DFT results

Within DFT (r2SCAN), the recoil ejection of Cl from the surface of α-cristobalite SiO2(101) with 4.9 single silanols per nm², then modified (added HCl: 1.2 per nm²) (kick along the outward normal to the Cl atom, which has no covalent bonds to the surface and is outermost, 1.63 nm² cell at 0 K) is found to have a Cl-H distance at its nearest contact with the surface (before the kick) of 1.74 Å.